[DFT-r2SCAN] ordered Sr0.5Ca0.5Au2In in R-3m: EFG V_zz (Sr) = -2.20 ×10²¹ V/m², quadrupole asymmetry parameter for strontium = 0.00, Sr quadrupolar coupling constant C_Q (absolute value) = 16.2 MHz, position of the highest-frequency peak in the strontium NQR spectrum = 2.70 MHz, EFG V_zz (Ca) = -0.76 ×10²¹ V/m², quadrupole asymmetry parameter for calcium = 0.00
[DFT-r2SCAN] Sc3Mg3PtAu2 in P-62m: EFG V_zz (Sc) = 0.92 ×10²¹ V/m², quadrupole asymmetry parameter for scandium = 0.86, Sc quadrupolar coupling constant C_Q (absolute value) = 4.91 MHz, position of the highest-frequency peak in the scandium NQR spectrum = 0.968 MHz, EFG V_zz (Mg) = 0.83 ×10²¹ V/m², quadrupole asymmetry parameter for magnesium = 0.16
[DFT-r2SCAN] NaSr3BiO6 in R-3c: EFG V_zz (Na) = -0.78 ×10²¹ V/m², quadrupole asymmetry parameter for sodium = 0.00, Na quadrupolar coupling constant C_Q (absolute value) = 1.95 MHz, position of the highest-frequency peak in the sodium NQR spectrum = 0.975 MHz, EFG V_zz (Sr) = -4.57 ×10²¹ V/m², quadrupole asymmetry parameter for strontium = 0.27
[r2SCAN+U] Mg2ZnNpO6 in R3: EFG V_zz (Zn) = 1.53 ×10²¹ V/m², quadrupole asymmetry parameter for zinc = 0.00, Zn quadrupolar coupling constant C_Q (absolute value) = 4.52 MHz, position of the highest-frequency peak in the zinc NQR spectrum = 1.35 MHz